* LiMoPO in Pmma, no. 51, (100) plane strained biaxially by +2.4%: WC near-Fermi-level density of states (DOS, window half-width ≈ 0.2 eV) 0.656 states/eV per atom
* LaCuAg₃Si₂ in Amm2, no. 38, (001) plane strained biaxially by +1.5%: vdW-DF2 near-Fermi-level density of states (DOS, window half-width ≈ 0.2 eV) 0.353 states/eV per atom
* TiWAl₆ in C2/m, no. 12, ε_[100] = +1%, uniaxial: LDA (VWN) near-Fermi-level density of states (DOS, window half-width ≈ 0.2 eV) 0.241 states/eV per atom
* WMo₂SiN₂ in P4mm, no. 99: LDA near-Fermi-level density of states (DOS, window half-width ≈ 0.2 eV) 0.437 states/eV per atom
* SnGeTe₃ in P3̄1m, no. 162: r2SCAN+rVV10 near-Fermi-level density of states (DOS, window half-width ≈ 0.2 eV) 0.369 states/eV per atom
* Sc2HfAs3 in I4/mmm: LDA near-Fermi-level density of states (DOS, window half-width ≈ 0.2 eV) 0.293 states/eV per atom
* NbIr₃ in P6₃/mmc, no. 194: HISS+SOC near-Fermi-level density of states (DOS, window half-width ≈ 0.2 eV) 0.247 states/eV per atom
* MgPt₈ in I4/mmm, no. 139: LAK near-Fermi-level density of states (DOS, window half-width ≈ 0.2 eV) 0.894 states/eV per atom
* Pd₅CuP in P4/mmm, no. 123: HSE06 near-Fermi-level density of states (DOS, window half-width ≈ 0.2 eV) 0.289 states/eV per atom
* AuCu₃Sn₄ in P3̄m1, no. 164, ε_[112̄0] = +1%, uniaxial: SCAN near-Fermi-level density of states (DOS, window half-width ≈ 0.2 eV) 0.310 states/eV per atom
* Ta₅W₂ in C2/m, no. 12: r2SCAN+SOC near-Fermi-level density of states (DOS, window half-width ≈ 0.2 eV) 0.895 states/eV per atom
* Ga2AlAs3 in F222, on the lattice of Ga2AlSb3: PBEsol near-Fermi-level density of states (DOS, window half-width ≈ 0.2 eV) 0.399 states/eV per atom
* WCu₂Al in P4/mmm, no. 123: r2SCAN+SOC near-Fermi-level density of states (DOS, window half-width ≈ 0.2 eV) 0.228 states/eV per atom
* TiNi2Ga in P4/mmm, +0.8% biaxial strain in the (001) plane: HSE06 near-Fermi-level density of states (DOS, window half-width ≈ 0.2 eV) 0.509 states/eV per atom, Fermi velocity averaged over the Fermi surface 3.810 10⁵ m/s
* Sc3Cu2Hg in P4/mmm: WC near-Fermi-level density of states (DOS, window half-width ≈ 0.2 eV) 0.739 states/eV per atom
* NiRhAl₂ in Imm2, no. 44: LDA near-Fermi-level density of states (DOS, window half-width ≈ 0.2 eV) 0.548 states/eV per atom, Fermi velocity averaged over the Fermi surface 4.382 10⁵ m/s
* Pr₂O₂Te in P3̄m1, no. 164: r2SCAN+SOC near-Fermi-level density of states (DOS, window half-width ≈ 0.2 eV) 1.204 states/eV per atom, maximum local spin moment 1.868 Bohr magnetons, maximum magnitude of the site-projected orbital moment 0.352 Bohr magnetons
* Ge₂Sn₇C in Imm2, no. 44: r2SCAN near-Fermi-level density of states (DOS, window half-width ≈ 0.2 eV) 0.225 states/eV per atom
* Fe₃Co₄Si₂ in P3̄m1, no. 164: HSE06 near-Fermi-level density of states (DOS, window half-width ≈ 0.2 eV) 0.170 states/eV per atom, spin polarization around the Fermi energy 18.04 %, maximum local spin moment 3.313 Bohr magnetons
* AgCu₂Bi₄ in R3̄m, no. 166, under 3 GPa pressure: PBEsol near-Fermi-level density of states (DOS, window half-width ≈ 0.2 eV) 0.418 states/eV per atom
* RhCo₃Ag in R3m, no. 160: vdW-DF-cx near-Fermi-level density of states (DOS, window half-width ≈ 0.2 eV) 1.127 states/eV per atom, spin polarization around the Fermi energy -50.78 %, maximum local spin moment 1.773 Bohr magnetons
* Ti2W5 in C2/m, +1.6% uniaxial strain along [010]: r2SCAN near-Fermi-level density of states (DOS, window half-width ≈ 0.2 eV) 0.777 states/eV per atom, E_strain 3.657 meV per atom, uniaxial stress (tension positive) 4.808 GPa
* Ca₄CuO₅ in I4/m, no. 87: BEEF-vdW near-Fermi-level density of states (DOS, window half-width ≈ 0.2 eV) 0.357 states/eV per atom, spin polarization around the Fermi energy -99.70 %, maximum local spin moment 0.541 Bohr magnetons
* Fe₄SnC₂Se in P6̄m2, no. 187: PBEsol near-Fermi-level density of states (DOS, window half-width ≈ 0.2 eV) 0.778 states/eV per atom, spin polarization around the Fermi energy -24.99 %, maximum local spin moment 1.170 Bohr magnetons